Calculated properties

* Lu2Ti4O11 (lutetium titanium oxide) [C2/c], Zr substitutional on Lu (Zr_Lu): r²SCAN with HSE06 band edges (remark: further charges may be stable) unpaired electron count at charge +1 0.00, unpaired electron count at charge 0 1
* YBiO4 [P2/c], Mg on Y's site: r²SCAN with HSE06 band edges (remark: further charges may be stable) unpaired electron count at charge +3 0.00, unpaired electron count at charge +2 1, unpaired electron count at charge -1 0.00
* BaZn3Sn4O12 (barium zinc tin oxide) [Im-3], N substitutional on O (N_O): r²SCAN with HSE06 band edges unpaired electron count at charge +3 0.00, unpaired electron count at charge +2 1, unpaired electron count at charge +1 2, unpaired electron count at charge 0 1, unpaired electron count at charge -1 0.00
* C12H16CaK2N12O16 [C2/m], antisite O on the N sublattice (O_N), 4g site at (0, 0.15, 0): r²SCAN+rVV10 with HSE06 band edges unpaired electron count at charge +1 0.00, unpaired electron count at charge -1 0.00, unpaired electron count at charge -2 1
* PdTiO4 (palladium titanium oxide) [I41md], F substitutional on O (F_O), site 8b, x/a = 0, y/b = 0.3, z/c = 0.5: r²SCAN with HSE06 band edges (remark: further charges may be stable) unpaired electron count at charge +1 0.00, unpaired electron count at charge 0 1
* LiTa3O8 (lithium tantalum oxide) [C2/c], Ta vacancy (V_Ta), frac. coords [0.24, 0.09, 0.75], Wyckoff symbol 8f: r²SCAN with HSE06 band edges unpaired electron count at charge -5 0.00
* TaRuAs [F-43m], As vacancy: r²SCAN with HSE06 band edges unpaired electron count at charge +1 0.00, unpaired electron count at charge 0 1, unpaired electron count at charge -3 2
* Mg3ZnO4 [Cmmm], Zn vacancy: r²SCAN with HSE06 band edges unpaired electron count at charge -1 1, unpaired electron count at charge -2 0.00
* CaSc2TiO6 [R3], Ti on Sc's site, site 3a at 0 0 0.22: r²SCAN with HSE06 band edges (remark: further charges may be stable) unpaired electron count at charge +1 0.00, unpaired electron count at charge 0 1
* Ba3Ti2O7 (barium titanium oxide) [Fmm2], Ti self-interstitial (Ti_i): r²SCAN with HSE06 band edges (remark: further charges may be stable) unpaired electron count at charge +4 0.00, unpaired electron count at charge +3 1
* W2MoSe6 (tungsten molybdenum selenide) [P-6m2], Ni substitutional on W (Ni_W): r²SCAN+rVV10 with HSE06 band edges unpaired electron count at charge +1 1, unpaired electron count at charge -1 1, unpaired electron count at charge -2 0.00
* YSc2N3 (yttrium scandium nitride) [P-3m1], Co substitutional on Sc (Co_Sc): r²SCAN with HSE06 band edges unpaired electron count at charge +1 1, unpaired electron count at charge 0 0.00, unpaired electron count at charge -1 3